DFT results

formula & case & theory & remark & result \\
\hline
gas-phase reaction In(OtBu) → In(OH) + Me2C=CH2 & - & transition-state theory on r2SCAN-D4//PBE0-D3(BJ) & not checked against measurements & log10 of the first-order rate coefficient at the high-pressure limit, in s⁻¹, at 200 °C -13.0; log10 of the first-order rate coefficient at the high-pressure limit, in s⁻¹, at 300 °C -8.3; log10 of the first-order rate coefficient at the high-pressure limit, in s⁻¹, at 400 °C -5.0 \\
self-trapped holes (a peroxide at charge +2) in amorphous In-Ga-Zn oxide (In:Ga:Zn = 2:1:3) & on atoms within a few Å of an O site at the top of the valence band, originally bonded to Zn at 1.89 Å, Zn at 1.92 Å, Zn at 1.96 Å, In at 2.11 Å & HISS & a learned potential made the glass; not checked against measurements, and a related check on crystals missed; a single hole may be bound too weakly; one site in one model & (2+/+) thermodynamic transition level below the conduction band edge 0.71 eV; (+/0) thermodynamic transition level below the conduction band edge 2.51 eV; (2+/+) thermodynamic transition level above the valence band edge 2.43 eV; (+/0) thermodynamic transition level above the valence band edge 0.64 eV \\
Co(0001) with adsorbed HI & - & r2SCAN+rVV10//rev-vdW-DF2 & the same calculation in rev-vdW-DF2 missed its lab check on binding energies & harmonic free energy of adsorption at 10 Pa and 200 °C 0.37 eV; harmonic free energy of adsorption at 10 Pa and 300 °C 0.59 eV; harmonic free energy of adsorption at 10 Pa and 400 °C 0.80 eV \\
one Ru atom on suspended graphene with a H-saturated double vacancy, each of its 4 edge atoms bearing one H & - & r2SCAN+rVV10 & this method missed its lab check & relative energy of the permeation transition state (reference: isolated atom) -1.96 eV; ΔE$_{TS}$ for passing through the sheet (ref. bulk Ru) 4.71 eV; saddle-point energy for permeation through the sheet, relative to an adatom on the pristine sheet -0.52 eV \\
wurtzite-type CoO(0001) surface with a bridging OH coverage of 5.7 nm⁻² (model of the native oxide of Co) & reaction [C5H7O2]* + HfCl4 → Cl* + [C5H7O2]HfCl3* at a full inhibitor layer of acetylacetone (enol) (bound by Hacac + OH* → C5H7O2* + H2O; 2.8 per nm²), 1.40 nm² surface unit cell & r2SCAN+rVV10 & not checked against measurements; other bonds change too & reaction energy with the products still adsorbed, referenced to the separated reactants -2.68 eV \\
reaction Ni(dmap)2(g) + 2 SiH3Cl(g) → NiSi2(s) + 2 CH3N(CH3)CH2C(CH3)O(g) + 3 H2(g) + 2 HCl(g) & dmap: 1-dimethylamino-2-propoxide & RPBE//rev-vdW-DF2 & this method missed its lab check, putting depositions too far uphill & ΔE$_{rxn}$ (electronic) 0.57 eV; free energy of reaction, ΔG$_r$, at 200 °C and a partial pressure of 1 bar for each gas -2.72 eV; free energy of reaction, ΔG$_r$, at 300 °C and a partial pressure of 1 bar for each gas -3.32 eV; free energy of reaction, ΔG$_r$, at 400 °C and a partial pressure of 1 bar for each gas -3.93 eV \\
wet-etch step in which aqueous F⁻ breaks the Ge-Si bond of the SiGe cluster model Ge(SiH$_3$)(OH)$_2$-SiH$_3$ & no further explicit waters, etchant at 1 mol/L, associative path & DLPNO-CCSD(T)/CBS//B3LYP-D4 plus ωB97M-V/SMD solvation & this method missed its lab check; with so few waters the separated reactants lie too high, so the etchant seems too reactive; ωB97M-V's barriers for Ge and SiGe are far above those from measured etch rates & maximum Gibbs energy rise from the reactants or any minimum to a later transition state at 25 °C 77.4 kJ mol⁻¹; log10(k$_{Eyring}$/s⁻¹) per bond at 25 °C with 1 mol/L etchant -0.8 \\
an isolated pair of neutral Na and Cs atoms & lowest electronic state found & scalar-relativistic r2SCAN & - & energy of the next electron configuration found above the lowest at 0.45 Å separation 0.14 eV; energy of the next electron configuration found above the lowest at 0.5 Å separation 0.74 eV; energy of the next electron configuration found above the lowest at 0.6 Å separation 0.52 eV; energy of the next electron configuration found above the lowest at 0.7 Å separation 0.57 eV; energy of the next electron configuration found above the lowest at 0.8 Å separation 0.22 eV; energy of the next electron configuration found above the lowest at 0.9 Å separation 0.16 eV \\
gaseous WHF3 & name: trifluorohydridotungsten & r2SCAN-D4//ωB97X-D3(BJ) & not checked against measurements & vertical ionization energy 8.89 eV; AIE 8.45 eV; EA_vert 0.30 eV \\
amorphous Ga2O3 & Ga atom (bonded to 5 O at 1.86 to 2.24 Å), defect-free, quenched sample 2 & r2SCAN with semicore states & such values missed their lab check; a learned potential made the glass & ⁷¹Ga quadrupolar coupling constant C_Q 11.5 MHz \\
H:Si$_{0.5}$Ge$_{0.5}$(100)-(2×1) with both atoms of every dimer singly H-terminated & Zr atom (in C6H18N3Zr; bonded to 3 N, and to Si of the surface) of the adsorbed product of the step Si-H* + Zr(NMe2)4 → Si-Zr(NMe2)3* + HNMe2, at a coverage of 0.82/nm² & r2SCAN on r2SCAN+rVV10 geometries & one random arrangement of the alloy; the product may have lower forms & atoms-in-molecules (AIM) charge on Zr in the ground state 2.17 e; final-state Bader charge of Zr, including the core-hole charge 1.95 e; adsorbate Bader electron gain in the core-hole state (overstates charge transfer) 0.44 \\
H at an O vacancy site in amorphous In Ga oxide with In and Ga in the atomic ratio 1:1 & q = +1, H–Ga = 1.65 Å, H–In = 2.12 Å, nearest O at 2.45 Å from H & r²SCAN & a learned potential made the glass; this method's wavenumbers just missed their lab check & highest harmonic wavenumber of H 1609 1/cm; net Bader charge of H -0.48 e \\
the gas-phase ion-pair formation e⁻ + RhI4 → RhI3⁺ (rearranged) + I⁻ + e⁻ & - & r2SCAN-D4//ωB97X-D3(BJ) & not checked against measurements; a ground state's spin is unsure & thermochemical threshold E$_{th}$(0 K) 7.64 eV \\
gas-phase dissociative ionization e⁻ + SnMeF2 → SnMeF⁺ + F + 2 e⁻ & - & ωB97M-V//ωB97X-D3(BJ) & not checked against measurements & thermochemical threshold E$_{th}$(0 K) 12.23 eV \\
aluminum vacancy at the aluminum/lithium-terminated (110) face of Al$_3$Li in the L12 structure & lowest-energy surface reconstruction found within the (1×1) cell & RPBE + transition-state theory with r2SCAN vibrations & the same calculation in r2SCAN missed its lab check on pure metals' adatoms; this form of the face wouldn't be stable in equilibrium & lg D$_{defect}$ (D in cm²/s, 300 °C, along [001]) -8.3 \\
substrate-free ZrO$_2$ film with a thickness of 2 cation layers, cut parallel to the (010) plane of the polar Pca21 crystal & polar axis along c, 2 O per surface replaced by 2 F each, per 27 Å² cell & HSE06 on r2SCAN+rVV10 geometries & not checked against measurements & ΔE$_{bulk}$ of the parent phase relative to the m-phase (P21/c) 62.7 meV per cation \\